When HfHgSe2 (space group R-3m, No. 166) is calculated with PET-OMAD-S (machine-learned potential) (remark: without LO-TO splitting), the highest optical phonon frequency at Γ is 222 1/cm.
We ran DFT-r2SCAN on IrSb (space group P6_3/mmc, No. 194) (+3.6% strain applied along the [1-100] axis) (remark: without LO-TO splitting) and found that its highest optical phonon frequency at Γ is 182 1/cm.
When Ba2N2I (space group C2/c) is calculated with DFT-PBEsol (remark: without LO-TO splitting), the highest optical phonon frequency at Γ is 1306 1/cm.
We ran r²SCAN+D3(BJ)-ATM on Fr2AgGaF6 (space group Fm-3m, No. 225) (remark: without LO-TO splitting) and found that its highest optical phonon frequency at Γ is 504 1/cm.
When K2CdCl2Br2 (space group I4/mmm, No. 139) (same cell size and shape as Rb2CdCl2Br2) is calculated with SOGGA (remark: without LO-TO splitting), the highest optical phonon frequency at Γ is 245 1/cm.
When LiAgCl2 (space group P-4m2, No. 115) is calculated with AM05 (remark: without LO-TO splitting), the highest optical phonon frequency at Γ is 306 1/cm.
We ran PET-OMAD-S (machine-learned potential) on Ca3N2 (space group P6_3/mmc, No. 194) (remark: without LO-TO splitting) and found that its highest optical phonon frequency at Γ is 507 1/cm.
We ran DFT-PBEsol on LaCo3Pd2 (space group Cmmm, No. 65) (uniaxial ε_[010] = -3%, ε⊥ = 0) (remark: without LO-TO splitting) and found that its highest optical phonon frequency at Γ is 312 1/cm.